hexagonal Sn₃NiAg₂La₃ (P6̄2m) | MACE-MPA-0 (machine-learned potential) | single-crystal elastic constant C44 37.41 GPa | ν_VRH 0.310 | longitudinal acoustic velocity (polycrystalline average) 3.549 km s⁻¹ | S-wave velocity of the polycrystalline material 1.863 km s⁻¹ | θD from elastic constants 212.1 K